Task: estimate the AM05 result for Al1 In1 N3 Sc1 (P3m1) (+5.4% shear strain between [1-100] and [0001]).
Answer: electron band mass 0.46 m0

Q: What does PBEsol give for InGaScAlO6 (R3) (+1% uniaxial strain along [0001], other dimensions held)?
A: The electron band mass is 0.34 m0.

Q: What does PBE give for SrPbHf2O6 (P4/mmm) (remark: doubtful)?
A: The electron band mass is 0.82 m0.

Q: What does SCAN give for F4 In1 K1 (I-4m2)?
A: The electron band mass is 0.71 m0.

Task: estimate the WC result for Hf1 O6 Pb2 Ti1 (R3m).
Answer: electron band mass 1.18 m0

Q: What does PBEsol give for InGaAl2O6 (Cm) (+1.5% biaxial strain in the (010) plane)?
A: The electron band mass is 0.29 m0.

Q: What does LDA give for MgCdZnO3 (P3m1) (+2% biaxial strain in the (11-20) plane)?
A: The electron band mass is 0.19 m0.

Q: What does PBEsol give for Cu1 O1 Rb1 (I4/mmm)?
A: The electron band mass is 0.46 m0.

Task: estimate the LDA result for Al4 Ge1 S10 Si1 (Pmn21) (+1.6% biaxial strain in the (001) plane).
Answer: electron band mass 0.27 m0

Q: What does PBE give for Ge1 O4 Ti1 (Cmmm)?
A: The electron band mass is 0.50 m0.

Task: estimate the r²SCAN result for Al1 In2 O6 Sc1 (R3).
Answer: electron band mass 0.34 m0

Task: estimate the r²SCAN+rVV10 result for Mg2 O6 Si1 Ti1 (R3).
Answer: electron band mass 2.45 m0

Q: What does r²SCAN+rVV10 give for Mg2 Mn1 S3 (I-4m2)?
A: The electron band mass is 0.78 m0.

Q: What does PBEsol give for Cd1 Te2 (Pa-3)?
A: The electron band mass is 0.22 m0.

Q: What does SCAN give for Cl6 K3 Sc1 (Fm-3m) (remark: doubtful)?
A: The electron band mass is 2.44 m0.

Task: estimate the GFN1-xTB (tight binding) result for WMoS4 (P-6m2) (+3% biaxial strain in the (0001) plane) (remark: doubtful: it relaxed to a cell whose proportions differ from the given one's by over 8%).
Answer: electron band mass 0.78 m0